Calculated properties

Crystal  Symmetry  Case  Method  Remark  Solution energy at the solubility limit [eV]  Solute relaxation volume [Å³ per solute atom]  μ_solute [Bohr magnetons]
tetragonal Fe2B  No. 140  dilute Cr solute  r2SCAN meta-GGA  it replaces Fe  0.67  0.3  0.6
Ti-Rh-In compound Ti3Rh2In3  No. 189  dilute Nb solute  r2SCAN meta-GGA  it replaces Ti  0.44  1.9  0.2